ordered Hg0.25Cd0.75S0.875Se0.125 (P3m1)
functional: DFT-r2SCAN
directionally averaged hole effective mass (harmonic mean): 0.363 m_e

MnAl (P4/mmm), +3% uniaxial strain along [110]
functional: PBEsol+DMFT
calculated VBM–CBM gap: 0.00 eV